We ran r2SCAN on AuInO2 (P63/mmc) and found that its Au 5d electron count per atom (filled states) is 9.5, its centre of gravity of the occupied Au 5d states with respect to the top of the valence band is -2.60 eV, its In 5s electron count per atom (filled states) is 0.5, its centre of gravity of the occupied In 5s states with respect to the top of the valence band is -6.64 eV, its In 5p electron count per atom (filled states) is 0.7 and its centre of gravity of the occupied In 5p states with respect to the top of the valence band is -4.92 eV.
When CaHgGa₂Br₈ (R3̄) is calculated with r2SCAN+rVV10, the effective hole mass parallel to the ab plane is 5.3 mₑ.